{"compound": "4H-SiC", "space_group": "P63mc", "system": "S on C's site, in its lowest form at each charge", "method": "r2SCAN", "remark": "not checked against measurements", "lowest principal value of the elastic dipole (positive if it expands the crystal) (charge +2, Fermi level at the valence band top) [eV]": 8.0, "middle principal value of the elastic dipole (positive if it expands the crystal) (charge +2, Fermi level at the valence band top) [eV]": 17.1, "highest principal value of the elastic dipole (positive if it expands the crystal) (charge +2, Fermi level at the valence band top) [eV]": 17.1}
{"compound": "polar orthorhombic HfO2", "space_group": "Pca2_1, orthorhombic", "system": "titanium–carbon complex (Ti_Hf–C_O), lowest-energy configuration for each charge state", "method": "DD-r2SCAN", "remark": "not checked against measurements", "lowest principal value of the elastic dipole (positive if it expands the crystal) (charge -2, Fermi level at the valence band top) [eV]": 1.3, "middle principal value of the elastic dipole (positive if it expands the crystal) (charge -2, Fermi level at the valence band top) [eV]": 7.1, "highest principal value of the elastic dipole (positive if it expands the crystal) (charge -2, Fermi level at the valence band top) [eV]": 11.2}